DFT results

* amorphous HfO2 surface bearing 6.7 OH groups per nm², phenylphosphonic acid adsorbed, A = 1.19 nm², P = 10 Pa: transition-state theory on rev-vdW-DF2//r2SCAN+rVV10 (remark: not checked against measurements; one patch of a glass that a learned potential made) log10(equilibrium coverage) of the molecularly adsorbed species at 250 °C, as a fraction of sites and with reactions neglected 0.0
* amorphous SiO2 of low density, one He atom, at one cell's lowest site, centred 3.11 Å from the nearest atom of the undisturbed glass, closest contact He to O 3.12 Å: rev-vdW-DF2 on r2SCAN+rVV10 geometries (remark: not checked against measurements; the glass is a bond-switching model) gas insertion energy E_ins (w.r.t. the free gas, negative for binding) -0.05 eV
* gas-phase dipolar dissociation e⁻ + AgBr → Ag⁺ + Br⁻ + e⁻: CCSD(T)//ωB97X-D3(BJ) (remark: not checked against measurements) thermodynamic threshold (T = 0 K) 7.05 eV
* gaseous GeH2(tBu), name: (tert-butyl)dihydridogermanium: CCSD(T)//ωB97X-D3(BJ) (remark: not checked against measurements) vertical ionization energy 7.82 eV, IE_ad 7.03 eV, EA_vert 0.97 eV, AEA 1.60 eV, vertical detachment energy of the anion 2.10 eV